Task: estimate the r2SCAN result for the metal atom (of those within 4 Å) whose 1s level changes most at interstitial H (charge +1) in amorphous In-Ga-Zn oxide (In:Ga:Zn = 1:3:2) (remark: such values missed their lab check; a learned potential made the glass; some sites include a lasting rearrangement of the glass).
Answer: size of the quadrupole coupling C_Q of ⁷¹Ga (highest of 15 sites where that is Ga) 35.4 MHz and scatter (1σ) of the size of the quadrupole coupling C_Q of ⁷¹Ga (over 15 sites where that is Ga) 7.9 MHz

Task: estimate the PBEsol on r²SCAN geometries result for Ti diffusing by the vacancy mechanism in HfC (Fm3̄m) (Hf-site substitutional–vacancy pair, vacancy also on the Hf site) (remark: not checked against measurements; a lower path may be missing; activation energies built on it missed their lab check).
Answer: migration barrier (in all three dimensions) 5.74 eV and top of the highest hop in which the guest moves (above the lowest guest-vacancy pair) 5.74 eV